A neutral silver vacancy (V_Ag) in cesium rubidium silver antimonide CsRbAgSb (space group P21/m) (32-atom supercell, referenced to the pure elements) was studied in r²SCAN (remark: doubtful: it includes the strain energy of another functional's geometry), where its ΔE_f equals 1.06 eV. A neutral gallium-on-indium antisite defect (Ga_In) (next to 3 As and 1 P) in In3Ga5P2As6 (space group C2) (32-atom supercell, referenced to the pure elements) was studied in PBEsol, where its ΔE_f equals -0.30 eV. Within HSE06, a neutral Ge vacancy (10-fold site) in PdNi2Ge4 (space group R-3m) (28-atom cell, from the pure elements) (remark: doubtful: it includes the strain energy of another functional's geometry) is found to have a ΔE_f of 1.11 eV. Within HSE06+D3(BJ), a neutral hafnium-on-platinum antisite defect (Hf_Pt) (site 2 of 2) in hafnium titanium platinum selenide HfTiPt2Se8 (space group C2) (36-atom supercell, referenced to the pure elements) (remark: doubtful: it includes the strain energy of another functional's geometry) is found to have a ΔE_f of -3.40 eV. A neutral silicon-on-molybdenum antisite defect (Si_Mo) (site 2 of 4) in W2Mo4C5Si (space group P3m1) (48-atom supercell, referenced to the pure elements) was studied in r²SCAN, where its ΔE_f equals 3.94 eV. A neutral In interstitial in In4GaAl2As7 (space group R3m) (42-atom cell, from the pure elements) was studied in LDA (remark: doubtful: it includes the strain energy of another functional's geometry), where its ΔE_f equals 1.75 eV. Within r²SCAN, a neutral N vacancy (site 1 of 4) in Sn3Si3N8 (space group C2) (28-atom cell, from the pure elements) is found to have a ΔE_f of 2.15 eV. Within MS0, a neutral phosphorus vacancy (V_P) (6-fold site) in zirconium iron phosphide ZrFe6P4 (space group P-6m2) (33-atom supercell, referenced to the pure elements) (remark: doubtful: it includes the strain energy of another functional's geometry) is found to have a ΔE_f of 2.42 eV. A neutral gallium self-interstitial (Ga_i) in GaB4P5 (space group R3m) (40-atom supercell, referenced to the pure elements) was studied in PBEsol, where its ΔE_f equals 3.55 eV. Within PBEsol, a neutral aluminum vacancy (V_Al) (site 2 of 3) in intermetallic WAl3 (space group Pmm2) (W-rich case, periodic cell with 32 atoms) is found to have a ΔE_f of 1.92 eV. Within PET-OMat-S (machine-learned potential), a neutral vanadium vacancy (Vac_V) (site 5 of 5) in vanadium copper germanide V12CuGe3 (space group Pmmm) (32-atom supercell, referenced to the pure elements) is found to have a ΔE_f of 2.01 eV. Within r²SCAN, a neutral lanthanum vacancy (V_La) (6-fold site) in La5B2N4O2 (space group P-1) (26-atom supercell, referenced to the pure elements) is found to have a ΔE_f of 2.61 eV.